Computed values

non-crystalline InGaZnO<sub>4</sub> formed by cooling at 270 kelvin per picosecond, O atom (bonded to 2 In and 2 Zn at 1.97 to 2.16 Å), defect-free, melt-quenched sample 4 / DFT (r2SCAN) (remark: such values missed their lab check; a learned potential made the glass) / C_Q(¹⁷O) -1.91 MHz / quadrupolar asymmetry parameter η<sub>Q</sub> 0.89